According to r2SCAN+U, Sr8V6O19 (C2) has a max. phonon frequency of 878 cm⁻¹, an ωLO,max at Γ of 876 cm⁻¹, a first moment of the normalized phonon density of states of 315 cm⁻¹, a Debye characteristic temperature from the first moment of the phonon spectrum of 605 K, a largest phonon DOS gap of 97 cm⁻¹ and a zero-point vibrational energy (ZPVE) of 58.6 meV atom⁻¹. At the r²SCAN level, ZnS (P3m1) shows a max. phonon frequency of 343 cm⁻¹, an ωLO,max at Γ of 343 cm⁻¹, a first moment of the normalized phonon density of states of 213 cm⁻¹, a Debye characteristic temperature from the first moment of the phonon spectrum of 409 K, a largest phonon DOS gap of 61 cm⁻¹ and a zero-point vibrational energy (ZPVE) of 39.7 meV atom⁻¹. Measurements on ZnS (phase not stated) find a Debye temperature of 336 K (from elastic constants extrapolated to 0 K). Measurements on ZnS (zincblende, F-43m) find a zone-centre LO phonon of 352 cm⁻¹ (298 K). According to r²SCAN, rhombohedral SnZnAsP (R3m) (remark: may be too low, without LO-TO splitting) has a max. phonon frequency of 347 cm⁻¹. According to r²SCAN, orthorhombic Ga4CO4 (Cmc2_1) has a max. phonon frequency of 829 cm⁻¹, an ωLO,max at Γ of 829 cm⁻¹, a first moment of the normalized phonon density of states of 392 cm⁻¹, a Debye characteristic temperature from the first moment of the phonon spectrum of 753 K, a largest phonon DOS gap of 66 cm⁻¹ and a zero-point vibrational energy (ZPVE) of 73.0 meV atom⁻¹. At the r²SCAN level, CaZnF4 (I41/a) shows a max. phonon frequency of 523 cm⁻¹, an ωLO,max at Γ of 523 cm⁻¹, a first moment of the normalized phonon density of states of 256 cm⁻¹, a Debye characteristic temperature from the first moment of the phonon spectrum of 490 K, a largest phonon DOS gap of 6 cm⁻¹ and a zero-point vibrational energy (ZPVE) of 47.5 meV atom⁻¹. At the r2SCAN+rVV10 level, orthorhombic MgSr2Sb2 (Cmc2_1) shows a max. phonon frequency of 275 cm⁻¹, an ωLO,max at Γ of 272 cm⁻¹, a first moment of the normalized phonon density of states of 124 cm⁻¹, a Debye characteristic temperature from the first moment of the phonon spectrum of 238 K, a largest phonon DOS gap of 27 cm⁻¹ and a zero-point vibrational energy (ZPVE) of 23.1 meV atom⁻¹. At the r2SCAN+U+rVV10 level, In2CrF5 (P-1) shows a max. phonon frequency of 576 cm⁻¹, an ωLO,max at Γ of 575 cm⁻¹, a first moment of the normalized phonon density of states of 228 cm⁻¹, a Debye characteristic temperature from the first moment of the phonon spectrum of 437 K, a largest phonon DOS gap of 8 cm⁻¹ and a zero-point vibrational energy (ZPVE) of 42.4 meV atom⁻¹. According to r2SCAN+rVV10, anti-Ruddlesden-Popper Ca4Sb2O (I4/mmm) has a max. phonon frequency of 431 cm⁻¹, an ωLO,max at Γ of 400 cm⁻¹, a first moment of the normalized phonon density of states of 175 cm⁻¹, a Debye characteristic temperature from the first moment of the phonon spectrum of 335 K, a largest phonon DOS gap of 12 cm⁻¹ and a zero-point vibrational energy (ZPVE) of 32.5 meV atom⁻¹. According to r²SCAN, monoclinic Nb3K2O5Cl7 (C2/c) has a max. phonon frequency of 955 cm⁻¹, a first moment of the normalized phonon density of states of 240 cm⁻¹, a Debye characteristic temperature from the first moment of the phonon spectrum of 461 K, a largest phonon DOS gap of 87 cm⁻¹, a zero-point vibrational energy (ZPVE) of 44.7 meV atom⁻¹ and a specific isochoric heat capacity cv at T = 298 K of 0.536 J/g·K. According to r²SCAN, NaGeTaO5 (C2/c) has a max. phonon frequency of 962 cm⁻¹, a first moment of the normalized phonon density of states of 368 cm⁻¹, a Debye characteristic temperature from the first moment of the phonon spectrum of 706 K, a largest phonon DOS gap of 80 cm⁻¹, a zero-point vibrational energy (ZPVE) of 68.4 meV atom⁻¹ and a specific isochoric heat capacity cv at T = 298 K of 0.422 J/g·K. According to r2SCAN+rVV10, monoclinic Pb3SbBr3 (P2_1/m) has a max. phonon frequency of 144 cm⁻¹, an ωLO,max at Γ of 140 cm⁻¹, a first moment of the normalized phonon density of states of 75 cm⁻¹, a Debye characteristic temperature from the first moment of the phonon spectrum of 144 K, a largest phonon DOS gap of 0 cm⁻¹ and a zero-point vibrational energy (ZPVE) of 13.9 meV atom⁻¹. At the r2SCAN+rVV10 level, orthorhombic K3P11 (Pbcn) shows a max. phonon frequency of 464 cm⁻¹, an ωLO,max at Γ of 464 cm⁻¹, a first moment of the normalized phonon density of states of 243 cm⁻¹, a Debye characteristic temperature from the first moment of the phonon spectrum of 467 K, a largest phonon DOS gap of 47 cm⁻¹ and a zero-point vibrational energy (ZPVE) of 45.3 meV atom⁻¹.